Q: What does r2SCAN+rVV10 give for tetragonal BaPtH3 (space group I4/mmm)?
A: The calculated direct band gap is 0.98 eV.

Q: What does HSE give for Mg$_{18}$O$_{17}$(O$_{2}$) (space group P$\bar{3}$m1)?
A: The calculated direct band gap is 5.46 eV, the density is 3.57 g cm⁻³ and the formation energy with respect to competing phases is 24 meV atom⁻¹.

Q: What does HSE give for GeSiSe3 (space group C2/m)?
A: The calculated direct band gap is 1.57 eV.

Task: estimate the HSE result for Nd$_{2}$YIn$_{3}$O$_{9}$ (space group P6$_{3}$cm) (remark: 4f levels left out).
Answer: calculated direct band gap 3.85 eV

Q: What does HSE give for NaCaTi$_{3}$NbV$_{2}$Co$_{6}$Sb$_{8}$ (space group Pm)?
A: The calculated direct band gap is 0.36 eV.

Q: What does HSE give for Ra$_{2}$TiSi$_{2}$O$_{8}$ (space group P4bm)?
A: The calculated direct band gap is 5.81 eV and the calculated fundamental gap including spin–orbit effects is 5.72 eV.

Task: estimate the HSE result for Li2HgSiSe4 (space group I-4).
Answer: calculated direct band gap 2.97 eV

Q: What does HSE give for corundum-type Mg$_{4}$Nb$_{2}$O$_{9}$?
A: The calculated direct band gap is 5.27 eV.

Q: What does HSE give for Ba$_{2}$AgAs (space group Fm$\bar{3}$m)?
A: The calculated direct band gap is 0.83 eV.

Task: estimate the HSE result for InAl$_{3}$O$_{6}$ (space group Pna2$_{1}$).
Answer: calculated direct band gap 5.18 eV

Task: estimate the HSE result for BaSnIr$_{2}$O$_{6}$ (space group P6$_{3}$/m).
Answer: calculated direct band gap 3.07 eV, density 7.73 g cm⁻³ and formation energy with respect to competing phases 19 meV atom⁻¹

Task: estimate the HSE result for CdAs2 (space group Pna21).
Answer: calculated direct band gap 1.61 eV

Q: What does HSE give for Y$_{2}$InSbO$_{7}$ (space group Imma)?
A: The calculated direct band gap is 4.03 eV.
When Y2InSbO7 (pyrochlore, Fd-3m) is measured, the optical gap is 2.62 eV.

Q: What does HSE give for LiAlO2 (space group Pnma)?
A: The calculated direct band gap is 8.28 eV.

Q: What does HSE give for BPH$_{4}$ (space group P3$_{1}$)?
A: The calculated direct band gap is 6.64 eV.

Task: estimate the HSE result for SiSeS (space group Pmmn).
Answer: calculated direct band gap 2.03 eV and calculated fundamental gap including spin–orbit effects 1.48 eV

Task: estimate the HSE result for Si$_{3}$O$_{2}$F$_{6}$ (space group C2/c).
Answer: calculated direct band gap 2.59 eV, density 2.02 g cm⁻³ and formation energy with respect to competing phases 77 meV atom⁻¹

Task: estimate the HSE06+D3 result for SO$_{2}$ (space group Aea2).
Answer: calculated direct band gap 5.04 eV and density 1.96 g cm⁻³
In the lab, SO2 (phase not stated) shows a density of 1.9 g/cm³.

Q: What does HSE give for LaCuZnSb$_{2}$ (space group P3m1)?
A: The calculated direct band gap is 0.59 eV, the density is 6.61 g cm⁻³ and the formation energy with respect to competing phases is 55 meV atom⁻¹.

Q: What does HSE give for Cs$_{4}$Pb$_{3}$Sn (space group P$\bar{4}$3n)?
A: The calculated direct band gap is 1.24 eV.

Task: estimate the HSE result for Sb$_{2}$S$_{3}$ (space group R$\bar{3}$m).
Answer: calculated direct band gap 0.69 eV and calculated fundamental gap including spin–orbit effects 0.58 eV
Experimentally, Sb2S3 (Pnma) has a smallest direct gap of 1.72 eV (single crystal, optical absorption). Experimentally, Sb2S3 (orthorhombic, Pnma) has a band gap of 1.7 eV (300 K).

Task: estimate the r2SCAN+U result for Rb$_{5}$NiO$_{4}$ (space group Pbca).
Answer: calculated direct band gap 1.67 eV and calculated fundamental gap including spin–orbit effects 1.64 eV

Q: What does HSE give for Sc$_{4}$In$_{2}$O$_{9}$ (space group P321)?
A: The calculated direct band gap is 4.71 eV and the density is 5.11 g cm⁻³.

Task: estimate the HSE result for SrCaScInTe$_{4}$ (space group P2/m).
Answer: calculated direct band gap 1.38 eV